compound, space group, case, experiment, functional, remark, mean electron effective mass [m_e]
Na2CuCl3, #139, -, -, r2SCAN, -, 0.40
Rb2SrF2I2, #139, at the lattice parameters of Rb2CaF2I2, -, PBEsol+D3(BJ), -, 0.33
C2H6O6, #14, at 1.5 gigapascals, -, r2SCAN+D3(BJ), -, 3.80
MgAl2SnO6, #164, -, -, r2SCAN+D3(BJ), -, 0.45
C4HN5, #14, +1% uniaxial deformation along [100], -, rVV10, -, 2.56
MgAlInHfO6, R3, -, -, r2SCAN+rVV10, -, 0.41
GeSSe, #24, -, -, LDA, -, 0.66
ordered LiBr0.5I0.5, #123, -, -, HSE06, -, 0.34
C10H10F6IN2P, #12, (100) plane strained biaxially by -0.5%, -, rVV10, doubtful, 2.64
C12H16Cl4N2O6Pt, #2, at 4 gigapascals, -, r2SCAN+SOC, -, 1.55
GaAl4As4Sb, #44, -, -, r2SCAN, -, 0.19
Al2SeS, P-6m2, -, -, LDA, -, 0.48
C28H12F4N4O2S2, #2, at 1 gigapascals, -, LDA, doubtful: the gap is so narrow that the bands may be inverted, 1.71
Mg2CdS2Te, #36, -, -, r2SCAN, -, 0.23
C16H10ZnN4S4, #5, (010) plane strained biaxially by +1%, -, LDA, doubtful, 2.58
AlB4N5, I-4, +1.5% uniaxial strain along [001], -, TASK, -, 0.39
InSe, C2/m, -0.5% biaxial strain in the (100) plane, unstrained InSe (phase not stated): electron mass = 0.143 m_e, r2SCAN+D3(BJ), doubtful: it relaxed to a cell whose proportions differ from the given one's by over 8%, 0.25
Ba2SnI6, #166, at the lattice parameters of Sr2SnI6, -, LDA, -, 0.39
C16H6S6, C2/c, at 6 GPa, -, LDA, -, 1.77
As4Se2S3, #15, "-3.6% [100] uniaxial strain, lateral dimensions fixed", -, r2SCAN+rVV10, -, 0.53
BaSrZr2O6, #38, -, -, PBEsol, -, 0.52
ICl3, #2, at 1.5 gigapascals, -, r2SCAN+D3(BJ), -, 0.52
IrAlCl6, #12, -, -, r2SCAN+rVV10, doubtful, 2.80
La2Te2S, R-3m, -1.5% biaxial strain in the (0001) plane, -, r2SCAN+D4, -, 0.55
C6H3F3, #15, at 1.5 gigapascals, -, HSE06+D3(BJ), -, 2.69
GaAl5P4As2, #8, (001) plane strained biaxially by +1%, -, r2SCAN+rVV10, -, 0.28
ordered Al1.5Ga0.5Se3, #8, (001) plane strained biaxially by -1.5%, -, r2SCAN, -, 0.41
TeAsI, #11, (100) plane strained biaxially by +2.4%, -, HSE06+D3, -, 0.28
CaNaAuGeS4, #5, -, -, mBEEF, doubtful, 0.69
C4H4Br2, #2, at the lattice parameters of C4H4I2, -, r2SCAN+D3(BJ), -, 1.69
ordered In0.5Sc0.5N, #156, -, -, PBEsol, -, 0.14
Na2ThSb2, #164, -, -, HSE06, -, 0.55